First-principles data

* gaseous Zr(GeH3)Cl3⁺, doublet, rearranged, cation of: trichloro(germyl)zirconium: ωB97X-D3(BJ) Zr-Ge internuclear distance 2.857 Å, shortest Zr–Cl interatomic distance 2.277 Å
* surface reaction CH3CH2C_ads → CH3CHC_ads + H_ads on C54-type TiSi2(131) terminated by both Si and Ti atoms (axis convention a < b < c): harmonic transition-state theory on r²SCAN+rVV10//rev-vdW-DF2 (remark: the same calculation in rev-vdW-DF2 missed its lab check on barriers) log10 of the forward rate constant in s⁻¹ at 200 °C 7.3, log10 of the forward rate constant in s⁻¹ at 300 °C 8.4, log10 of the forward rate constant in s⁻¹ at 400 °C 9.1, log10(k_rev/s⁻¹) at 300 °C, per site at unit coverages 9.8
* bare monoclinic ZrO2(-111), C atom (bonded to H and 2 C; one of 4 alike) of intact adsorbed MgCp2, coverage 0.75 per nm²: HSE06 ΔSCF on r²SCAN+rVV10 geometries (remark: not checked against measurements; partly dissociated, with a bond stretched by over 18%) C 1s core-level shift with respect to C bound to H, 2 C and Mg in gas-phase magnesocene -0.89 eV
* AlI3 adsorbed on Al-terminated Al3Ti(110) precovered with 6.4 I per nm², 1.4 nm² cell: rev-vdW-DF2 (remark: this method missed its lab check on clean surfaces; the layer rearranges into a higher form than its reference, and a lower one may exist; an adsorbed state may be short-lived; it may split as it lands; the layer has a lower arrangement that the search missed) binding energy to the surface (negative if bound) 0.60 eV, ΔΔE_ads vs. clean surface (positive = weaker binding) 3.03 eV